orthorhombic Y4Sb3Bi (Cmmm, No. 65)
functional: PET-OMat-S (machine-learned potential)
modulus of rigidity (Hill average): 29.83 GPa
E_VRH: 75.95 GPa
VRH Poisson's ratio: 0.273
polycrystalline longitudinal sound velocity: 3.876 km/s
polycrystalline transverse sound velocity: 2.166 km/s
Debye characteristic temperature from elastic data: 230.2 K

trigonal Ge3Si8C (P3m1, No. 156)
functional: MACE-MPA-0 (machine-learned potential)
modulus of rigidity (Hill average): 43.14 GPa
E_VRH: 110.1 GPa
C11: 144.7 GPa
C12: 53.13 GPa
C13: 44.27 GPa
C33: 163.9 GPa

Au5NiBi (P4/mmm)
functional: HISS
remark: doubtful
modulus of rigidity (Hill average): 31.38 GPa
E_VRH: 86.17 GPa
VRH Poisson's ratio: 0.373

cubic strontium scandium copper oxide Sr2ScCuO6 (Fm-3m, No. 225)
functional: MACE-MPA-0 (machine-learned potential)
modulus of rigidity (Hill average): 62.99 GPa
E_VRH: 162.0 GPa
C11: 224.9 GPa
C12: 76.64 GPa
C44: 56.49 GPa
VRH Poisson's ratio: 0.286